| crystal | method | remark | reaction threshold energy from thermochemistry at 0 K [eV] |
|---|---|---|---|
| gas-phase electron-impact dissociative ionization SeH + e⁻ → Se⁺ + H + 2e⁻ | PBE0-D3(BJ)//ωB97X-D3(BJ) | not checked against measurements | 12.90 |